Mn<sub>3</sub>Ge (space group I4/mmm) (+1% biaxial strain in the (100) plane) was studied in r2SCAN meta-GGA (remark: not the ground state), where its average DOS within approximately ±0.2 eV of the Fermi level equals 0.647 states/eV per atom, its mean Fermi velocity ⟨v<sub>F</sub>⟩ equals 3.518 10⁵ m/s, its DOS spin polarization near E<sub>F</sub> equals -30.94 %, its highest spin moment of any atom equals 3.486 μB, its E<sub>strained</sub> − E<sub>unstrained</sub> equals 37.44 meV per atom and its average in-plane normal stress (+ tensile, − compressive) equals -6.026 GPa. When unstrained Mn3Ge (D0_22, I4/mmm) is measured, the ordered moment is 1.9 μB (for Mn, 298 K, composition Mn3.4Ge, site II).
Within LAK, Zr6GaSb (space group Pm-3) is found to have an average DOS within approximately ±0.2 eV of the Fermi level of 1.200 states/eV per atom.
PbGa<sub>2</sub>Mg<sub>4</sub>Ba (space group P4/mmm) was studied in vdW-DF3-opt1, where its average DOS within approximately ±0.2 eV of the Fermi level equals 0.357 states/eV per atom.
Within HSE06 hybrid DFT, ZnCuMg<sub>2</sub>O<sub>4</sub> (space group Pmm2) is found to have an average DOS within approximately ±0.2 eV of the Fermi level of 0.073 states/eV per atom.
Ni<sub>5</sub>Hf (space group Cmmm) (+1.5% biaxial strain in the (100) plane) was studied in TASK (remark: doubtful: the average over energy may be far from the value at the Fermi level itself, and can even change the other way), where its average DOS within approximately ±0.2 eV of the Fermi level equals 0.933 states/eV per atom.
Within HSE06 hybrid DFT, BaSr3Co2Pd2N2 (space group Fmmm) (+0.5% biaxial strain in the (010) plane) is found to have an average DOS within approximately ±0.2 eV of the Fermi level of 0.315 states/eV per atom, an E<sub>strained</sub> − E<sub>unstrained</sub> of 0.630 meV per atom and an average in-plane normal stress (+ tensile, − compressive) of 0.975 GPa.
Within DFT (PBEsol), MoAs2 (space group C2/m) (+1.5% uniaxial strain along [001]) is found to have an average DOS within approximately ±0.2 eV of the Fermi level of 0.330 states/eV per atom, an E<sub>strained</sub> − E<sub>unstrained</sub> of 2.478 meV per atom and a σ<sub>uniaxial</sub> (tensile > 0) of 3.283 GPa.
AgBS<sub>2</sub> (space group C2/m) (on the lattice of AgBSe2) was studied in HSE06 hybrid DFT, where its average DOS within approximately ±0.2 eV of the Fermi level equals 0.306 states/eV per atom.
Within AM05, Cu<sub>5</sub>Pd (space group Cmmm) is found to have an average DOS within approximately ±0.2 eV of the Fermi level of 0.313 states/eV per atom.
InZnLaCa (space group F-43m) was studied in AM05, where its average DOS within approximately ±0.2 eV of the Fermi level equals 0.537 states/eV per atom and its mean Fermi velocity ⟨v<sub>F</sub>⟩ equals 4.293 10⁵ m/s.
BaZn<sub>2</sub>SiSn (space group I4mm) (on the lattice of BaZn2AlSn) was studied in r2SCAN meta-GGA, where its average DOS within approximately ±0.2 eV of the Fermi level equals 0.211 states/eV per atom, its free-carrier plasma energy averaged over all directions equals 3.403 eV, its basal-plane Drude plasma energy ħω_p equals 3.790 eV, its Drude plasma energy ħω_p along the c axis equals 2.453 eV, its direction-averaged ρλ equals 34.43 10⁻¹⁶ Ω m² and its ρ<sub>0λ</sub> within the basal plane equals 28.84 10⁻¹⁶ Ω m².
Within HSE06 hybrid DFT, Cu<sub>4</sub>Rh<sub>2</sub>La (space group I4/mmm) is found to have an average DOS within approximately ±0.2 eV of the Fermi level of 0.664 states/eV per atom.
Within DFT (PBEsol), CuRuZrSc (space group F-43m) (on the lattice of ScZrRuIr) is found to have an average DOS within approximately ±0.2 eV of the Fermi level of 0.668 states/eV per atom, a free-carrier plasma energy averaged over all directions of 4.549 eV and a direction-averaged ρλ of 10.66 10⁻¹⁶ Ω m².
CuAuTiHf (space group P4mm) was studied in r2SCAN meta-GGA, where its average DOS within approximately ±0.2 eV of the Fermi level equals 0.521 states/eV per atom, its mean Fermi velocity ⟨v<sub>F</sub>⟩ equals 4.179 10⁵ m/s, its free-carrier plasma energy averaged over all directions equals 4.247 eV, its basal-plane Drude plasma energy ħω_p equals 4.585 eV, its Drude plasma energy ħω_p along the c axis equals 3.473 eV and its direction-averaged ρλ equals 13.12 10⁻¹⁶ Ω m².
Within r²SCAN+SOC, InNbHf (space group I4mm) is found to have an average DOS within approximately ±0.2 eV of the Fermi level of 1.005 states/eV per atom and a mean Fermi velocity ⟨v<sub>F</sub>⟩ of 2.411 10⁵ m/s.
Within HSE06 hybrid DFT, AuCuCa<sub>2</sub>N (space group P4/mmm) is found to have an average DOS within approximately ±0.2 eV of the Fermi level of 0.371 states/eV per atom.
Within r2SCAN meta-GGA, CrB-type VB (space group Cmcm) is found to have an average DOS within approximately ±0.2 eV of the Fermi level of 0.282 states/eV per atom, a mean Fermi velocity ⟨v<sub>F</sub>⟩ of 4.151 10⁵ m/s, an isotropic shear modulus μ (Hill approximation) of 246.1 GPa, a Young's modulus (Voigt–Reuss–Hill average) of 574.1 GPa, a Poisson's ratio (Voigt–Reuss–Hill average) of 0.166 and a polycrystalline longitudinal sound velocity of 10.38 km/s.
Within HSE12s, NbO (space group Pm-3m) is found to have an average DOS within approximately ±0.2 eV of the Fermi level of 0.215 states/eV per atom.
Within HSE06 hybrid DFT, TaAl<sub>2</sub>C<sub>3</sub> (space group P-3m1) (on the lattice of Zr2TaC3) is found to have an average DOS within approximately ±0.2 eV of the Fermi level of 0.213 states/eV per atom.
L21 InCu<sub>2</sub>Sc was studied in MS-PBEl, where its average DOS within approximately ±0.2 eV of the Fermi level equals 0.359 states/eV per atom and its mean Fermi velocity ⟨v<sub>F</sub>⟩ equals 6.281 10⁵ m/s.
Within MS0, Ti3TaN (space group Pm-3m) (on the lattice of Hf3TaN) is found to have an average DOS within approximately ±0.2 eV of the Fermi level of 0.641 states/eV per atom.
Cu<sub>4</sub>AgNb (space group F-43m) (on the lattice of NbRuCu4) was studied in HSE06 hybrid DFT, where its average DOS within approximately ±0.2 eV of the Fermi level equals 0.294 states/eV per atom.
Within rVV10, SnSe (space group P3m1) (+1.2% biaxial strain in the (0001) plane) (remark: doubtful: it relaxed to a cell whose proportions differ from the given one's by over 8%) is found to have an average DOS within approximately ±0.2 eV of the Fermi level of 0.050 states/eV per atom, an E<sub>strained</sub> − E<sub>unstrained</sub> of 1.127 meV per atom and an average in-plane normal stress (+ tensile, − compressive) of 0.547 GPa.
Zr2PdBi3 (space group P-4m2) was studied in r2SCAN meta-GGA, where its average DOS within approximately ±0.2 eV of the Fermi level equals 0.538 states/eV per atom.
ZrNi2Si2 (space group I4/mmm) (+0.75% uniaxial strain along [001]) was studied in r2SCAN meta-GGA, where its average DOS within approximately ±0.2 eV of the Fermi level equals 0.565 states/eV per atom, its free-carrier plasma energy averaged over all directions equals 5.319 eV, its basal-plane Drude plasma energy ħω_p equals 4.600 eV, its Drude plasma energy ħω_p along the c axis equals 6.523 eV, its direction-averaged ρλ equals 9.652 10⁻¹⁶ Ω m² and its ρ<sub>0λ</sub> within the basal plane equals 11.82 10⁻¹⁶ Ω m².
GaZn<sub>2</sub>Nb (space group P4/mmm) (-2.25% uniaxial strain along [100], other dimensions held) was studied in r2SCAN meta-GGA, where its average DOS within approximately ±0.2 eV of the Fermi level equals 0.194 states/eV per atom, its mean Fermi velocity ⟨v<sub>F</sub>⟩ equals 8.097 10⁵ m/s, its E<sub>strained</sub> − E<sub>unstrained</sub> equals 6.327 meV per atom and its σ<sub>uniaxial</sub> (tensile > 0) equals -6.006 GPa.
Within DFT (PBEsol), TiNbVW (space group F-43m) (at 6 GPa) is found to have an average DOS within approximately ±0.2 eV of the Fermi level of 1.565 states/eV per atom and a mean Fermi velocity ⟨v<sub>F</sub>⟩ of 4.050 10⁵ m/s.
Within HISS+SOC, W<sub>4</sub>TiTa<sub>3</sub> (space group Cmmm) is found to have an average DOS within approximately ±0.2 eV of the Fermi level of 0.784 states/eV per atom.
Within HSE03+SOC, rock-salt TaC (+0.8% biaxial strain in the (110) plane) is found to have an average DOS within approximately ±0.2 eV of the Fermi level of 0.266 states/eV per atom, a mean Fermi velocity ⟨v<sub>F</sub>⟩ of 11.29 10⁵ m/s, an E<sub>strained</sub> − E<sub>unstrained</sub> of 3.075 meV per atom and an average in-plane normal stress (+ tensile, − compressive) of 5.570 GPa.
Ti2AgAl3 (space group R-3m) was studied in DFT (PBEsol), where its average DOS within approximately ±0.2 eV of the Fermi level equals 0.926 states/eV per atom, its DOS spin polarization near E<sub>F</sub> equals -9.60 %, its isotropic shear modulus μ (Hill approximation) equals 85.06 GPa, its Young's modulus (Voigt–Reuss–Hill average) equals 207.1 GPa, its c<sub>11</sub> equals 229.3 GPa and its c<sub>12</sub> equals 58.37 GPa.
Nb3In (space group Pm-3n) (-0.5% biaxial strain in the (110) plane) was studied in r²SCAN+SOC, where its average DOS within approximately ±0.2 eV of the Fermi level equals 1.431 states/eV per atom, its E<sub>strained</sub> − E<sub>unstrained</sub> equals -0.198 meV per atom and its average in-plane normal stress (+ tensile, − compressive) equals 0.484 GPa.
Within SCAN, CrSi<sub>2</sub> (space group P4/mmm) (remark: not the ground state) is found to have an average DOS within approximately ±0.2 eV of the Fermi level of 0.243 states/eV per atom, a mean Fermi velocity ⟨v<sub>F</sub>⟩ of 5.382 10⁵ m/s, a DOS spin polarization near E<sub>F</sub> of -65.01 % and a highest spin moment of any atom of 1.816 μB.